Computed values

intermetallic Ba2MgZn3Ga4 (#115), neutral gallium-site vacancy (VGa) (site 1 of 3), 30-atom cell, μ_i = μ_i(pure element) by PBEsol → defect formation energy 1.12 eV
Mg4CeNdSi4 (magnesium cerium neodymium silicide) (#139) by PBEsol (remark: doubtful: the average over energy may be far from the value at the Fermi level itself, and can even change the other way) → electronic DOS in a window of about ±0.4 eV centered on the Fermi energy 1.605 states/eV per atom